DFT results

Task: estimate the LDA result for a substitutional Sn impurity at the Sb site (next to 4 In) in In₃Ga₃As₄Sb₂ (Pmm2, no. 25) (1/4 substitution) (remark: doubtful: it includes the strain energy of another functional's geometry).
Answer: substitution energy 0.41 eV

Task: estimate the r2SCAN result for a substitutional Cd impurity at the Bi site (site 2 of 4) in a sheet of Bi₄Sb₂S₂Te₇ (x_Cd = 12.5%) (remark: doubtful).
Answer: work function 5.60 eV

Q: What does r2SCAN give for an YbAl₂Si₂(11-20) slab (P-3m1, no. 164) (thickness t = 4.1 Å)?
A: The mean distance to the nearest neighbour is 2.559 Å, the distance between the film's outermost nuclei is 2.446 Å and the shortest distance between two atoms is 2.475 Å.

Task: estimate the HSE12 result for a neutral In monovacancy in Y₁₀In₃Sn₃ (P-62m, no. 189) (supercell size: 32 atoms).
Answer: density of states within about 0.4 eV of the Fermi level 0.425 states/eV per atom

Q: What does r2SCAN give for Rb2K2AuBr2Cl (P2/m)?
A: The density is 3.516 g/cm³, the mean distance to the nearest neighbour is 3.329 Å, the lattice constant a is 8.228 Å, the lattice constant b is 4.729 Å, the lattice constant c is 8.256 Å and the β of the conventional cell is 109.5 °.

Task: estimate the TASK result for a neutral Sn-on-S antisite defect (3-fold site) in a sheet of tin sesquisulfide (supercell size: 30 atoms) (remark: doubtful).
Answer: electron affinity 4.96 eV

Q: What does r2SCAN+rVV10 give for V₃CrSe₈ (R-3m, no. 166)?
A: The net magnetic moment is 0.45 μB per atom.

Q: What does PBEsol give for Ir₂Si (Fm-3m, no. 225) (remark: without LO-TO splitting)?
A: The highest zone-center phonon frequency is 390 cm⁻¹.

Q: What does HISS give for a LaAgF₄(101) slab (P4/mmm, no. 123) (thickness t = 6.6 Å)?
A: The computed band gap is 5.84 eV.

Q: What does r2SCAN give for Y₄N₂STeSe (Cm, no. 8)?
A: The mean distance from Te to its 6 nearest neighbours is 3.204 Å and the mean distance from Se to its 6 nearest neighbours is 3.095 Å.

Q: What does PBEsol give for Fe substituting for Ag in Ag (Fm-3m) (1 in 27) (remark: doubtful)?
A: The density of states within about 0.4 eV of the Fermi level is 0.418 states/eV per atom, the net spin moment of the cell is 3.419 μB and the largest spin moment on one atom is 3.040 μB.

Task: estimate the HSE06 result for GdTi₇C₈ (P4/mmm, no. 123) (long dopant–dopant distance).
Answer: density of states within about 0.4 eV of the Fermi level 0.157 states/eV per atom, spin polarisation near the Fermi level -1.01 %, net spin moment of the cell 14.01 μB and largest spin moment on one atom 6.867 μB